Computed values

crystal; space group; system; method; remark; result
orthorhombic CaAg2GeF8(010) surface; Cmmm; 11.4 Å film; DFT-LDA; doubtful: it includes the strain energy of another functional's geometry; surface formation energy 0.21 J m-2
B-Ta2O5; -; neutral hydrogen interstitial, 28-atom cell; optB86b-vdW; doubtful: the moment doesn't fit the electron count, so bands are partly filled on this k-mesh; "total spin moment per cell 0.778 μB; maximum site-projected spin moment 0.240 μB"